Simulation summary

vdW-DF3-opt2 predicts that PtTe2 in P-3m1 has a net magnetic moment of 0.0 μB per atom. Boltzmann equation in PET-MAD, on a structure that the potential relaxed and DFT didn't predicts that LaP in Fm-3m (temperature: 300) has a share of the lattice thermal conductivity that is tunnelling between modes at 300 K by the Boltzmann equation in a learned potential of 0.49 %, a share of the heat-carrying phonons' scattering that is by four-phonon collisions at 300 K by the Boltzmann equation in a learned potential of 8.6 %, a free path beyond which half of the heat is carried at 300 K by the Boltzmann equation in a learned potential of 44.8 nm, a lattice thermal conductivity along a at 300 K by the Boltzmann equation in a learned potential of 12.56 W/(m K), a lattice thermal conductivity along b at 300 K by the Boltzmann equation in a learned potential of 12.56 W/(m K) and a lattice thermal conductivity along c at 300 K by the Boltzmann equation in a learned potential of 12.56 W/(m K). DFT (r2SCAN) predicts that rhombohedral TiVC2 in R-3m has a resistivity at 300 K of 28 μΩ cm. Meep, on r2SCAN+rVV10 with the gap of HSE06 gives In3AlSb4 in P-43m a wire-grid extinction ratio at 365 nm of 34.7 dB and a wire-grid transmittance at 365 nm of 60 %.